Simulation summary

| Crystal | Symmetry | Functional | Formation enthalpy [eV atom⁻¹] |
|---|---|---|---|
| hexagonal C1 Mo2 Si1 | P-6m2 | PET-OMAD-S (machine-learned potential) | -0.24 |